Computed values

| crystal | space group | theory | electron band mass [m₀] |
|---|---|---|---|
| Cs2MgCdAsP | I212121 | DFT (PBEsol) | 0.21 |
| KRbNaBiF6 | F-43m | r2SCAN+D3(BJ) | 1.21 |